DFT results

The (100) face of orthorhombic BiCuS2 (Fdd2) (d_slab = 7.6 Å) was studied in r2SCAN meta-GGA, where its calculated energy gap equals 0.99 eV. In experiments on bulk BiCuS2 (Pnma), the band gap is 1.65 eV.